We ran HSE on hexagonal Ag3Ca3As2P (space group P-62m) (remark: doubtful: it includes the strain energy of another functional's geometry) and found that its E_mix (ref. CaAgAs and CaAgP, both P-62m) is 7.116 meV/atom.